First-principles data

## C13H10N4O5 (C2, monoclinic), pressurized to 1 GPa
rVV10 results
remark: doubtful
direction-averaged hole mass mh (harmonic mean): 2.809 m_e